Simulation summary

## rhombohedral LuPt₂Cu₃ [R3m], (02-21) surface plane
r²SCAN+rVV10 results
surface energy: 2.03 J m⁻²

## monoclinic Y₃Ni₁₉B₁₀ [C2/m], (11-1) surface plane, nonmagnetic calculation
r²SCAN results
surface energy: 2.15 J m⁻²

## CsNdZnSe3 [Cmcm]
r²SCAN results
K_0: 24 GPa

## monoclinic RbAgBi₂O₄ [C2/m]
r²SCAN, over all directions results
effective mass of electrons: 0.74 mₑ

## Ag7CuZn16B8O32 [I-42m]
r²SCANh results
atomic volume: 10.2 A^3/atom

## orthorhombic Lu₂Ni₂GaGe₃ [Immm]
r²SCAN results
calculated density: 9.35 g/cm³
energy relative to competing phases: -22 meV per atom
cohesive energy: 4.75 eV per atom
total density of states (TDOS) at E_F: 0.29 per eV per atom

## monoclinic KSi₂P₃ [C2/c]
r²SCAN results
rigidity modulus: 26 GPa
E-modulus: 66 GPa

## orthorhombic SrCu₂Se₂ [Pnma]
r²SCAN results
calculated density: 6.08 g/cm³
energy relative to competing phases: 35 meV per atom
cohesive energy: 3.94 eV per atom